* H₄SnP₂F₂ (C2/m, no. 12): HSE06+D3(BJ) volume per atom 14.1 Å3/atom
* Ca3SnSe4 (Pm-3m): LDA isotropic shear modulus μ (Hill approximation) 33.31 GPa, E_Hill 83.70 GPa, highest phonon frequency at q = 0 for the cell used in the calculation 197.0 1/cm, ν_VRH 0.257, polycrystalline P-wave velocity 4.691 km/s, transverse acoustic velocity vT in polycrystalline form 2.684 km/s